compound & symmetry & case & theory & result \\
\hline
Th$_3$Pt$_4$ & R-3 & - & SCAN & density of states within about 0.4 eV of the Fermi level 0.617 states/eV per atom \\
PtCu$_3$(0001) surface & P6$_3$/mmc & 8.4 Å thin film & r²SCAN & density of states within about 0.2 eV of the Fermi level 0.351 states/eV per atom \\